According to PBEsol+D3(BJ), GaAlN2 (R3m) has a V/N of 10.8 Å³ per atom. According to rev-vdW-DF2, CdGe2Br6 (P-3m1) (remark: doubtful) has a m_h* (harmonic average over directions) of 1.618 mₑ.